Calculations on BeH2 [P-4m2] with r²SCAN yield a magnetization M of 0.0 μ_B/atom.
Calculations on Al3Sc4Zn [R-3m, rhombohedral] with r²SCAN yield a magnetization M of 0.0 μ_B/atom.
Calculations on C2OsSc2 [Pnma, orthorhombic] with r2SCAN+rVV10 yield a magnetization M of 0.0 μ_B/atom.
With r²SCAN, we obtain for molybdenum dioxydichloride (MoO2Cl2) [C2/m, monoclinic] a magnetization M of 0.0 μ_B/atom.
Calculations on alpha-tin(II) oxide with HSE06+D3 yield a magnetization M of 0.0 μ_B/atom.
With r²SCAN, we obtain for La6Mg23Bi [Fm-3m] a magnetization M of 0.0 μ_B/atom.
Calculations on ordered CsMg0.5Cd0.5Br3 [Fm-3m, cubic] with r2SCAN+rVV10 yield a magnetization M of 0.0 μ_B/atom.
With r²SCAN, we obtain for Cd2Ge2Se2SnTe3 [P3m1, trigonal] a magnetization M of 0.0 μ_B/atom.
With r2SCAN+rVV10, we obtain for cobalt arsenide sulfide (CoAsS) [Pmn21, orthorhombic] a magnetization M of 0.0 μ_B/atom.
With r²SCAN, we obtain for AlB4Tb [Pbam, orthorhombic] (remark: 4f moments left out) a magnetization M of 0.0 μ_B/atom.
With HSE, we obtain for Sb12SiO20 [I23] a magnetization M of 0.0 μ_B/atom.
Calculations on CHf2I2 [P-3m1, trigonal] with r2SCAN+D4 yield a magnetization M of 0.0 μ_B/atom.
Calculations on L12 TiPd3 [Pm-3m] with r²SCAN yield a magnetization M of 0.0 μ_B/atom.
Calculations on Ag2CdSiTe4 [I-42m, tetragonal] with HSE06+D3 yield a magnetization M of 0.0 μ_B/atom.
Calculations on 2H-AlAuO2 with r²SCAN yield a magnetization M of 0.0 μ_B/atom.
With r2SCAN+rVV10, we obtain for AlAs4Na [Pnma, orthorhombic] a magnetization M of 0.0 μ_B/atom.